First-principles data

crystal, space group, theory, reflectance (450 nm) [%], reflectance (550 nm) [%], reflectance (633 nm) [%], reflectance (650 nm) [%]
YSc2Al3 intermetallic, P4/mmm, DFT-r2SCAN, 54, 61, 60, 61
BaPd2Zn5, Immm, DFT-r2SCAN, 67, 76, 80, 80